According to r²SCAN, Zn-doped 3C-SiC (F-43m) with 3.12% of the C sites substituted (1.5×10²¹ cm⁻³) (neutral dopants on a regular lattice, r2SCAN cell of the dopant-free crystal) (remark: not checked against measurements) has an average linear lattice expansion if the cell were free to relax of 0.760 %, a linear lattice strain per unit dopant concentration of 5.02 Å3 and a calculated ΔEg from dopant-induced strain only of 0.015 eV.